[rev-vdW-DF2] α-cristobalite SiO2(101) with 4.9 single silanols per nm², band of the antisymmetric Si-C stretch of CH3 bonded to Si (mixed with the rock of CH3 bonded to Si; one mode per cell) at the reacting site before the step O-SiMe3* + InMe3 → O-InMe2* + SiMe4 (earlier: SiMe3(NMe2) binds at O-H and loses NMe2 as HNMe2), 1.6 nm² cell (remark: such values missed their lab check in r2SCAN+rVV10; less sure, as it couples to atoms that were held): ω_harm = 678 cm-1